Computed values

Compound & Case & Method & Remark & Thermochemical threshold E$_{th}$(0 K) [eV] \\
\hline
gas-phase dissociative electron attachment e⁻ + Mg(iPr-amd) → Mg + iPr-amd⁻ & iPr-amd: N,N'-diisopropylacetamidinato & ωB97M-V//ωB97X-D3(BJ) & not checked against measurements & 0.38 \\